Simulation summary

polar orthorhombic (Pca21) ZrO2 with Sr on 6.25% of the cation sites and compensating vacancies on 3.12% of the O sites, (001) film at 0% biaxial strain, one quasi-random Zr30Sr2O62 cell, single domain, axis 1 the long one and 3 along the polarization as counted from fluorite by PBEsol (remark: not checked against measurements) -> elastic constant C44 76 GPa, elastic constant C55 68 GPa, elastic constant C66 94 GPa
gaseous ZrCpMe, name: (cyclopentadienyl)(methyl)zirconium by ωB97M-V//ωB97X-D3(BJ) (remark: a ground state's spin is unsure) -> change in the anion's energy on relaxing from the neutral's geometry -0.03 eV